crystal	space group	method	electron effective mass m* [m_e]
manganese(II) tantalate	P$\bar{3}$1m	r²SCAN+U	1.40
CrF$_6$Fe	R$\bar{3}$	r²SCAN+U	4.60
Cl$_6$CsHgMo	P312	r²SCAN+U+rVV10	1.70
CdSO4·H2O	P21/c	DFT-r2SCAN	0.53
As$_3$GeSi$_2$	C2/m	r²SCAN+rVV10	0.36
Te2SO7	Pmn21	r²SCAN+rVV10	1.80
AsCa$_2$O$_7$P	Cm	DFT-r2SCAN	0.59
GeSe$_3$Ti	Pnma	r²SCAN+rVV10	0.75